When Al3As2Sb (I-4m2) (+1.5% isotropic strain within the (110) plane) is calculated with r²SCAN, the average volume per atom is 25.4 Å3/atom.